Calculated properties

Sm3OSF5 [Pm] by r2SCAN (remark: 4f moments left out) -> net spin moment 0.0 Bohr magnetons per atom
fluorite-type CoSi2 [Fm-3m], (111) surface by r2SCAN (remark: on (111), N next to Si, H to Co) -> NH3 dissociation barrier relative to the adsorbed molecule at the r2SCAN level 0.90 eV, DFT-r2SCAN reaction barrier for NH3 dissociation starting from the free molecule and clean surface 0.13 eV, transition-state energy ETS for dissociative adsorption of NH3 (r²SCAN) 0.133 eV
BaV3O6 [Immm] by r2SCAN (remark: the magnetic order is undecided) -> maximum magnetic moment on an individual atom 1.16 Bohr magnetons, μ0M 0.39 T, energetic preference for ferromagnetism over the lowest-lying alternative ordering 2 meV per magnetic atom
monoclinic MoGeAs (20-1) [C2/m] by the study of adsorption in HSE06+D4 (starting from r2SCAN's structures) -> CO adsorption energy (HSE06+D4) -1.39 eV
La2Ni4Ge3As [P4mm], (102) surface, no spin by r2SCAN -> surface energy γ 1.2 J/m2
rhombohedral CaAl2Sb2O7 [R32] by HSE06 -> E_form -2.4 eV atom⁻¹
LiAl5O8 [F-43m] by r2SCAN+rVV10 -> volumetric mass density 3.62 g/cm³, formation energy with respect to competing phases 41 meV atom⁻¹, atomization energy per atom 6.33 eV atom⁻¹ [experiment: LiAl5O8 (cubic): density 3.6 g/cm³]
orthorhombic HfV2O6 [Pbcn], element: O by r2SCAN+U -> formation energy of a surface O vacancy 3.19 eV
monoclinic V32C15O [C2], no spin by r2SCAN -> atomic volume 11 Å3/atom
La4SiO2 [Cmcm] by r2SCAN -> compression modulus 81 GPa
Sc2PdGe [Fm-3m] by r2SCAN -> volumetric mass density 6.11 g/cm³, formation energy with respect to competing phases 86 meV atom⁻¹, atomization energy per atom 4.85 eV atom⁻¹, N(EF) 0.53 per eV per atom
triclinic K8Ag8Bi7AlCl40 [P-1] by HSEsol -> atomic volume 30 Å3/atom